First-principles data

The reaction PH3(g) + Cl* → PH2* + HCl(g) (exchange with a surface group; the molecule's H atom bonds to the surface group's Cl atom, and the rest of the molecule stays on the surface) at a surface Ga atom on otherwise clean (110)-oriented GaSb surface (neighbouring Sb capped by H, 1.58 nm² simulation cell) was studied in transition-state theory on ωB97M-V//r2SCAN+rVV10 (remark: not checked against measurements; the products lie above the transition state; the saddle may be that of another motion), where its lg(r/s⁻¹) per free surface site, gas → TS, 1 Torr, 400 °C equals 1.3, its lg(r/s⁻¹) per free surface site, gas → TS, 1 Torr, 550 °C equals 1.7, its lg(r/s⁻¹) per free surface site, gas → TS, 1 Torr, 700 °C equals 2.0, its log k (base 10, s⁻¹) referenced to the adsorbed state, T = 400 °C equals 4.9, its log k (base 10, s⁻¹) referenced to the adsorbed state, T = 550 °C equals 6.5 and its log k (base 10, s⁻¹) referenced to the adsorbed state, T = 700 °C equals 7.5.
Within r2SCAN with HSE06 band edges, Li_In in InAl₇N₈ (Cm, No. 8) (ordered alloy, Li and In chemical potentials of -0.84 and 0 eV, respectively, referenced to the pure elements) (remark: an unsure finite-size correction; not checked against measurements) is found to have a formation energy E_f of the defect with charge -2 for a Fermi level at the top of the valence band of 6.52 eV and a defect formation energy with E_F halfway between the VBM and CBM of 1.99 eV.
Within DD-PBE0 on HSE06 geometries, a Be_Si-Be_Si pair in 4H-SiC (P6₃mc, No. 186) (4H polytype, charge -1, spin 1/2, on the hexagonal site of Si and the hexagonal site of Si, about C1 symmetry, nucleus: Be with 3 C at 1.80 to 1.81 Å, part of the defect, 3.86 Å from the atom with the most spin) is found to have an isotropic part of the beryllium-9 hyperfine coupling tensor of 0.20 MHz, a ⁹Be anisotropic hyperfine parameter b (A∥ = a + 2b) of -0.17 MHz, a ⁹Be quadrupole coupling constant of 2.08 MHz and a net spin within the atom's Voronoi cell of -0.001 electrons.
diffusive transport of ruthenium along the Σ3[11̄0](112) symmetric tilt GB in copper (fcc) was studied in DFT (PBEsol) (remark: the same calculation in r2SCAN missed its lab check), where its energy change on segregation from the lowest-energy site in bulk Cu (negative if energetically favourable) equals -0.08 eV.
C on As's site next to interstitial H in cubic BAs (F-43m) (charge 0, C3v symmetry, local vibrational mode: the 3rd highest of 9, shared by the defect's H and C, 2-fold degenerate) was studied in HSE06 at r2SCAN's lattice, where its vibrational wavenumber in the harmonic approximation using a cell with 64 sites and a single k point equals 843 cm-1.
Within RPBE//rev-vdW-DF2, the reaction Al(CH3CH(CH2)CH3)(iPr-amd)* → Al(iPr-amd)* + CH3CH(CH2)CH3* on Al/Cu-terminated η2-CuAl(001) (axes b < c < a) (iPr-amd: N,N'-diisopropylacetamidinate) is found to have a forward barrier E_a,fwd, referenced to the adsorbed reactant of 0.06 eV.
Ge on C's site next to a vacancy of C in C (Fd-3m) (charge +1, spin 1/2, about C2h symmetry, nucleus: C with 3 C at 1.51 to 1.53 Å and 1 Ge at 2.02 Å, with the most spin, mean of 2 alike) was studied in r2SCAN on HSE06 geometries, where its net spin within the atom's Voronoi cell equals 0.212 electrons.
Ta(NMe2)5 adsorbed on α-cristobalite SiO2(101) with 4.9 F per nm² (molecular adsorption, coverage 0.61 nm⁻²) was studied in r2SCAN+rVV10, where its min. nonbonded d(Ta···F), Ta in adsorbate, F in surface equals 3.77 Å.
Within HSE06 hybrid DFT, an As_Si-Te_Si pair in Si-I (total magnetization (μB): 1 for q = +2, 0 for q = +1) (remark: it has rearranged away from the named sites; the pair isn't bound at some charges; one vibration describes it poorly; such barriers missed their lab check, and real ones can be far lower) is found to have a height of the crossing point above the initial-state minimum in the configuration coordinate diagram, hole capture at q = +1 of 0.09 eV and a Marcus hole-capture barrier, q = +1 of 0.06 eV.
V_P in cubic GaP (total magnetization (μB): 0 for q = -1, 1 for q = -2) was studied in r2SCAN meta-GGA (remark: one charge is never the lowest (negative U); such barriers missed their lab check, and real ones can be far lower), where its classical electron-capture energy barrier from the crossing of the configuration-coordinate curves, initial charge -1 equals 0.02 eV, its electron capture barrier from Marcus theory (initial charge state -1) equals 0.03 eV and its Marcus hole-capture barrier, q = -2 equals 1.99 eV.
Mn_La in hexagonal La₂O₃ (P3̄m1, No. 164) (charge 0, spin 2, about C1 symmetry, nucleus: La with 7 O at 2.36 to 2.75 Å, 4.03 Å from the atom with the most spin, mean of 2 alike) was studied in PBEsol on HSE06 geometries (remark: hardly checked against measurements for such a metal; the isotropic part lacks core polarization), where its A_iso(¹³⁹La) equals 3.99 MHz and its axial component T of the ¹³⁹La A-tensor (A∥ = a_iso + 2T) equals 0.64 MHz.
Within TASK, Cu on Si's site near the interface of pseudomorphic Si0.75Ge0.25 on Si(001) (2.0 Å into the Si₀.₇₅Ge₀.₂₅ from interface 1, site bonded to 4 Si) (remark: one site in one model) is found to have an effective electron correlation energy, U_eff, of the defect in charge state 0 of 0.25 eV, an effective electron correlation energy, U_eff, of the defect in charge state -1 of 0.55 eV and an effective electron correlation energy, U_eff, of the defect in charge state -2 of 0.34 eV.